DFT results

HSE06 hybrid DFT run on monoclinic AgCuO₂ [C2/m] finished: net magnetic moment μ = 0.00 Bohr magnetons per atom